[PBEsol] rutile CrO2 (space group P42/mnm, no. 136), neutral O interstitial (O_i), cell size N_atoms = 24: DOS within ~0.4 eV of EF = 0.334 states/eV per atom, spin polarisation in the vicinity of the Fermi level = 95.82 %, net spin magnetisation per cell = 16 Bohr magnetons, largest atomic spin magnetic moment = 1.751 Bohr magnetons
[LDA] trigonal ordered Ta0.5Nb0.5C (space group P3m1, no. 156): DOS within ~0.4 eV of EF = 0.323 states/eV per atom
[PBEsol] cubic ZrCo2 (space group Fd-3m, no. 227): DOS within ~0.4 eV of EF = 1.238 states/eV per atom
[r2SCAN] hexagonal NbSi2, As on the Si site (As_Si), As doping level: 5.56%: DOS within ~0.4 eV of EF = 0.301 states/eV per atom
[SCAN] monoclinic Ni3Cd3S4 (space group Pm, no. 6), P on the S site (P_S) (next to 1 Ni), P doping level: 25%: DOS within ~0.4 eV of EF = 0.448 states/eV per atom
[PBEsol] HfTa4C5 (space group C2/m), neutral H interstitial, 30-atom cell: DOS within ~0.4 eV of EF = 0.276 states/eV per atom
[LDA] orthorhombic Ti2CrN3 (space group Immm, no. 71): DOS within ~0.4 eV of EF = 0.424 states/eV per atom, spin polarisation in the vicinity of the Fermi level = -4.48 %, largest atomic spin magnetic moment = 1.863 Bohr magnetons
[LDA] C16 Zr2Rh, neutral Zr antisite on the Rh site (Zr_Rh), cell size N_atoms = 24: DOS within ~0.4 eV of EF = 1.254 states/eV per atom
[r2SCAN] C15 ZrV2 (space group Fd-3m, no. 227), neutral Zr antisite on the vanadium site (Zr_V), cell size N_atoms = 24: DOS within ~0.4 eV of EF = 1.716 states/eV per atom
[PBEsol] PdAs2 (space group Pa-3), Sb substituting for As, 1 in 16: DOS within ~0.4 eV of EF = 0.288 states/eV per atom
[PBE] CuGaS2 (space group Cm), under -1% of biaxial strain in the (10-10) plane: DOS within ~0.4 eV of EF = 0.171 states/eV per atom
[r2SCAN+rVV10] ZrMoS4 (space group Cm) (remark: doubtful): DOS within ~0.4 eV of EF = 0.166 states/eV per atom
[PBEsol] WReO6 (space group P4/mbm), Nb substituting for W, 1 in 4: DOS within ~0.4 eV of EF = 0.138 states/eV per atom
[PBE] cubic NaPd3O4 (space group Pm-3n, no. 223) (remark: doubtful): DOS within ~0.4 eV of EF = 0.492 states/eV per atom
[PBE] tetragonal IrNiAs (space group P4/nmm, no. 129), neutral As antisite on the Ir site (As_Ir), cell size N_atoms = 24: DOS within ~0.4 eV of EF = 0.389 states/eV per atom
[WC] Sn4Si4C5Ge3 (space group Pm): DOS within ~0.4 eV of EF = 0.147 states/eV per atom